harmonic transition-state theory on r2SCAN+rVV10//rev-vdW-DF2 gives the elementary step CH3C(C)CHC(CH3)CO* + * → CH3C(C)CHCCH3* + CO* on Ru(0001) (remark: the same calculation in rev-vdW-DF2 missed its lab check on barriers) a log10 k_fwd (s⁻¹) at 200 °C of 1.9, a log10 k_fwd (s⁻¹) at 300 °C of 3.9, a log10 k_fwd (s⁻¹) at 400 °C of 5.4 and a base-10 logarithm of the per-site reverse rate constant in s⁻¹ at 300 °C and unit coverages of -0.1.
ωB97M-V//ωB97X-D3(BJ) gives the gas-phase EI fragmentation SeO2Br2 + e⁻ → [SeOBr2]⁺ + O + 2e⁻ (remark: not checked against measurements) a thermochemical onset at 0 K of 12.50 eV.